Calculations on ordered AlAs<sub>0.25</sub>Sb<sub>0.75</sub> (space group R3m) with SCAN yield an electron effective mass of 0.13 m_e.

With PBEsol, we obtain for P substituting for O in ZnO (space group P42/mnm) (1 in 16) a calculated widest gap near the Fermi level of 0.293 eV and a calculated gap between filled and empty levels of 0.000 eV. In experiments on undoped ZnO (phase not stated), the band gap is 3.2 eV (probably optical gap).

With PBE, we obtain for wurtzite AlP (space group P63mc) a volume of 20.9 Å³/atom.

With r2SCAN, we obtain for NaCl-type YbS (0 0 1) (t<sub>film</sub> = 14.1 Å) a distance between the film's outermost nuclei of 11.23 Å.

With r2SCAN, we obtain for neutral C<sub>i</sub> in C15 Laves phase BaRh<sub>2</sub> (24-site supercell, μ_Ba at the Ba-rich limit) (remark: doubtful) a formation energy of -1.33 eV.

With r2SCAN, we obtain for neutral V<sub>Si</sub> (next to 1 Ge and 3 Si) in Ge1 Si2 (space group P3m1) (24-site supercell, μ_Ge at the Ge-rich limit) (remark: doubtful: it includes the strain energy of another functional's geometry) a formation energy of 3.43 eV.

With r2SCAN, we obtain for Cu substituting for Zn in C15 HfZn2 (space group Fd-3m) (25% Cu) a lattice constant a of 7.225 Å, a mean distance from the doped site to its 6 nearest neighbours of 2.543 Å and a change in volume per atom of -2.330 %.

With PET-OMat-S (machine-learned potential), we obtain for a sheet of S1 Se1 Zr1 (space group P3m1) (1-layer-thick film) (remark: doubtful: it includes the strain energy of another functional's geometry) a formation energy of -1.46 eV/atom.

Calculations on Ag1 Li2 Na1 S2 (space group P-4m2) with PBE yield a highest zone-centre vibration of the computed cell of 339.0 cm⁻¹ and an energy of mixing from LiAgS and LiNaS in the F-43m structure of 3.377 meV/atom.

With LDA, we obtain for Hf1 O4 Sn1 (0 0 1) (space group P2<sub>1</sub>/c) (t<sub>film</sub> = 5.3 Å) a calculated band gap of 2.33 eV.

With LDA, we obtain for As<sub>Se</sub> (5-fold site) in K2 Se3 (space group Cc) (site fraction 1/18) a net spin moment of the cell of 0.999 μB and a largest spin moment on one atom of 0.456 μB.

With MACE-MPA-0 (machine-learned potential), we obtain for Ag1 Mg1 Y1 (space group P-62m) a formation energy of -0.30 eV/atom.

With optB88-vdW, we obtain for NiAs-type VP (space group P6<sub>3</sub>/mmc) a calculated band gap of 0.00 eV.

Calculations on neutral V<sub>Ga</sub> (site 1 of 4) in Al1 Ga4 In1 N6 (space group P3m1) (36-atom supercell, referenced to the pure elements) with PBE yield a formation energy of 6.88 eV.

Calculations on the (0 1 0) surface of thenardite (Na<sub>2</sub>SO<sub>4</sub>) (t<sub>film</sub> = 12.2 Å) with rSCAN (remark: doubtful: it includes the strain energy of another functional's geometry) yield a surface energy of 0.49 J/m2.

Calculations on Ta<sub>Ti</sub> in Ni1 Si2 Ti1 (space group Pmmm) (12.5% Ta-doped, +1.5% (010) epitaxial strain ({110} in tetragonal indexing)) with AM05 yield a density of states within about 0.4 eV of the Fermi level of 0.509 states/eV per atom.

With PET-OMAD-S (machine-learned potential), we obtain for Cd3 Pb9 S2 Se4 Te6 (space group C2/m) a transverse speed of sound in a polycrystal of 1.558 km/s and an elastic Debye temperature of 169.5 K.

With r2SCAN, we obtain for Zn<sub>Co</sub> in Co1 Hf1 Ni1 Si2 (space group C2/m) (site fraction 1/6) (remark: doubtful) a net spin moment of the cell of 4.289 μB.

Calculations on a neutral Rb vacancy (10-fold site) in Rb2Bi3 (space group Fmmm) (30-atom cell, Bi-rich) with LDA (remark: doubtful: it includes the strain energy of another functional's geometry) yield a formation energy of 1.48 eV.

With PBEsol, we obtain for Ta substituting for Hf in HfFe2 (space group Fd-3m) (1 in 8) a lattice constant a of 6.865 Å, a mean distance from the doped site to its 16 nearest neighbours of 2.863 Å and a change in volume per atom of -0.852 %.

With MACE-MPA-0 (machine-learned potential), we obtain for Hf1 Si1 V2 (1 1 0) (space group Fm-3m) (t<sub>film</sub> = 4.3 Å) a surface energy of 1.62 J/m2.

With r2SCAN, we obtain for tetragonal HfO<sub>2</sub> (1 0 0) (t<sub>film</sub> = 3.5 Å) an electron affinity of 1.96 eV. Measurements on HfO2 (phase not stated) find an electron affinity of 2.7 eV.

With PBEsol, we obtain for Mg2ZnCd5O8 (space group Pm) an energy of mixing from MgZn3O4 and MgCd3O4 in the Pm structure of 6.857 meV/atom.

With PBE+D3(BJ), we obtain for a neutral Ni vacancy in 1T-NiTe2 (space group P-3m1) (27-atom cell) a density of states within about 0.4 eV of the Fermi level of 0.549 states/eV per atom.